amorphous Sn49Ga40In11 oxide
functional: r2SCAN+rVV10
remark: a learned potential made the glass; this method failed its lab check; its conductivities tend to be low
AF thermal conductivity at 300 K: 0.832 W/(m·K)
Dth at 300 K: 0.332 mm²/s